[HSE06+D3(BJ)] monoclinic Sb3AsSe8 (#8) (remark: doubtful: it includes the strain energy of another functional's geometry): mixing energy relative to AsSe2 and SbSe2 in the C2/m structure = 8.935 meV per atom